r²SCAN+rVV10 run on La2Fe2I (space group P63/mmc), (10-14) surface, ending in Fe2I over 2 La finished: work function = 3.1 eV
r²SCAN run on CaCu2Ge2 (space group I4/mmm), (001) facet, half a plane of Ca termination above Ge finished: work function = 2.9 eV
r²SCAN run on CaVO3 (space group C2/m), (11-1) facet, CaO termination above O finished: work function = 2.9 eV
r²SCAN run on Pd5CdP (space group P4/mmm), (001) facet, 2 Pd termination above P finished: work function = 5.0 eV
r²SCAN run on La3TlC (space group Pm-3m), (111) facet, C termination above La3Tl finished: work function = 2.8 eV
r²SCAN run on Li2Ca3N6 (space group Pmma), (131) facet, 2 Li termination above 2 Ca finished: work function = 2.5 eV
r²SCAN run on BaIr2GaP (space group I4mm), (001) facet, half a plane of Ba termination above P finished: work function = 1.2 eV
r²SCAN run on Fe2CuGe2 (space group Pmma), (001) surface, ending in Ge over 2 Fe finished: work function = 4.6 eV